We ran HSE06 on r2SCAN geometries on a Ga atom (bonded to 4 O; 2.32 Å from the defect) at interstitial H (charge +1; as a hydroxyl; nearest metals Ga at 2.3 Å, Zn at 2.4 Å, Zn at 2.8 Å, Ga at 3.0 Å and Ga at 3.3 Å) in amorphous oxide of Ga and Zn in the atomic ratio 5:1 (remark: such values missed their lab check; a learned potential made the glass) and found that its ⁷¹Ga C_Q is 27.3 MHz.

When a Ga atom (bonded to 5 O; 3.02 Å from the defect) at an O vacancy holding two H (charge 0; as two H on metals; the missing O was bonded to 3 Ga; nearest metals Ga at 1.6 Å, Ga at 2.0 Å, Ga at 2.1 Å, Ga at 3.0 Å and Ga at 3.6 Å) in amorphous Ga2O3 is calculated with HSE06 on r2SCAN geometries (remark: such values missed their lab check; a learned potential made the glass), the ⁷¹Ga C_Q is 21.5 MHz.

We ran HSE06 on r2SCAN geometries on a Ga atom (bonded to 4 O; 3.49 Å from the defect) at an O vacancy (charge +2; the missing O was bonded to 1 In and 2 Ga; nearest metals Ga at 2.0 Å, In at 2.0 Å, Ga at 3.0 Å, Ga at 3.1 Å and Ga at 3.5 Å) in a-InGaZnO (In:Ga:Zn = 2:3:1) (remark: such values missed their lab check; a learned potential made the glass) and found that its ⁷¹Ga C_Q is 21.6 MHz.

We ran HSE06 on r2SCAN geometries on a Ga atom (bonded to 4 O; 3.94 Å from the defect) at an O vacancy (charge 0; the missing O was bonded to 2 Ga and 1 Zn; nearest metals Zn at 1.3 Å, Ga at 1.6 Å, Ga at 2.8 Å, Ga at 3.2 Å and Ga at 3.5 Å) in amorphous oxide of Ga and Zn in the atomic ratio 2:1 (remark: such values missed their lab check; a learned potential made the glass; includes a lasting rearrangement of the glass) and found that its ⁷¹Ga C_Q is -23.7 MHz.